According to r2SCAN+rVV10, P21/c-phase Hf0.5Zr0.5O2 with 3.12% of cation sites La, 3.12% of cation sites Gd and 1.56% of O sites vacant to compensate charge (σ = 0, single SQS configuration, Hf15Zr15LaGdO63) (remark: not checked against measurements) has a Hill-averaged bulk modulus of 165 GPa and a Hill average of the shear modulus, μ_H of 91 GPa.
At the HISS level, a C-for-O substitution (CO) in baddeleyite-type hafnium dioxide (O site type: 4 × Hf at mean 2.20 Å, spin polarization 1 μB at q = +1 and 0 μB at q = 0, metastable minimum used for q = +1) (remark: one charge is never the lowest (negative U); such values missed their lab check) shows a lattice relaxation energy in charge state +1, starting from the relaxed structure of charge state 0 of 1.30 eV, a S_HR in charge state +1, from the geometry of charge state 0 of 35, an effective phonon energy ħΩ in charge state +1, along the +1/0 configuration coordinate of 32 meV, a lattice relaxation energy in charge state 0, starting from the relaxed structure of charge state +1 of 1.27 eV, a S_HR in charge state 0, from the geometry of charge state +1 of 35 and an effective phonon energy ħΩ in charge state 0, along the +1/0 configuration coordinate of 31 meV.
At the rev-vdW-DF2 level, the elementary step CH3C(CH2)(CH3)N* + * → CH3C(CH2)CH3* + N* on Mo(111) (remark: not checked against measurements) shows a reaction energy at infinite separation of the adsorbed species of -0.60 eV.
At the r2SCAN+rVV10 level, the band of the rock of NH2 bonded to Si (mixed with the motion of the slab's own bonds; 3 modes per cell) at the reacting site before the step N-H* + Hf(NEtMe)4 → N-Hf(NEtMe)3* + HNEtMe on α-cristobalite SiO2(101) surface with 4.9 NH2/nm² (A_cell = 1.6 nm²) (remark: such values missed their lab check in r2SCAN+rVV10; one of several forms of this termination) shows an ω_harm (intensity-weighted mean) of 917 cm-1 and a harmonic vibrational frequency upon H-to-D isotopic substitution of 764 cm-1.